At the HSE06-D3(BJ) level, the band of the O-H stretch of OH bonded to Si (one mode per cell) at the reacting site after the step O-HfBr3* + NH3 → O-HfBr2(NH2)* + HBr (earlier: HfBr4 binds at O-H and loses Br as HBr) on alpha-cristobalite SiO2 (101) surface carrying 4.9 × 10¹⁴ single silanols/cm² (1.6 nm² cell) (remark: such values missed their lab check in r2SCAN+rVV10; the product may have lower forms) shows a harmonic vibrational frequency of 3883 cm-1.